Calculated properties

BaPd2S4 (barium palladium sulfide) [P2_1/m], (201) facet | r2SCAN+rVV10 | surface energy per unit area 0.73 J m⁻²
Mn2Fe3 [C2/c], (11-3) surface | r2SCAN | surface energy per unit area 1.85 J m⁻²
CuGa3As2Te2(210) surface [C2] | r2SCAN+rVV10 | surface energy per unit area 0.68 J m⁻²
GaTaBr8 (gallium tantalum bromide) [Cmcm], (110) facet | r2SCAN | surface energy per unit area 0.03 J m⁻²
Sr6YSc(BO3)6 [R-3], (11-20) surface | r2SCAN (remark: perhaps lowered by a distortion) | surface energy per unit area 1.01 J m⁻²
Sc3Pt4In [Pmma], (100) surface | r2SCAN | surface energy per unit area 1.19 J m⁻²
SrLaMnSbO6(11-2) surface [Pc] | r2SCAN+U (remark: may be polar) | surface energy per unit area 1.14 J m⁻²
Ti6ON2(111) surface [Pnnm] | r2SCAN | surface energy per unit area 2.49 J m⁻²